Computed values

Task: estimate the PBEsol result for the (010) facet of orthorhombic BeZnS2 in Pmc2_1, orthorhombic (18.8-Å-thick slab).
Answer: specific surface energy 0.58 J/m^2

Task: estimate the PBEsol result for the (110) facet of monoclinic potassium fluorozirconate in C2/c, monoclinic (11.3-Å-thick slab).
Answer: specific surface energy 0.30 J/m^2

Task: estimate the PET-OMat-S (machine-learned potential) result for the (001) surface of Ti5Ir6Zn in Immm (18.5 Å film).
Answer: specific surface energy 2.32 J/m^2

Q: What does r²SCAN give for the (100) facet of tetragonal Cd4ZnS4Te in I-4m2, tetragonal (4.1-Å-thick slab)?
A: The specific surface energy is 0.34 J/m^2.